Computed values

Ag1 As1 Ga3 P1 Se2 (P2, No. 3), P2 atomic arrangement by HSE06 -> energy relative to the Pmm2 order -1.626 meV/atom